Calculated properties

- vacant C site near the SiO2/4H-SiC interface, SiO2 on both polar faces, 3.8 Å into the 4H-SiC from interface 1, the Si face, (0001), of 4H-SiC against SiO2, at a site bonded to 4 Si: DFT-HSE06 (remark: one site in one model; this method missed its lab check; includes rebonding) optical charge-transition level from charge 0 to -1, relative to the 4H-SiC VBM 3.20 eV, structural relaxation energy after vertical charging, q = 0 to q = -1 0.61 eV, optical charge-transition level from charge -1 to 0, relative to the 4H-SiC VBM 1.77 eV, structural relaxation energy after vertical charging, q = -1 to q = 0 0.82 eV, ΔQ between the relaxed geometries of charge states 0 and -1 3.0 amu^½ Å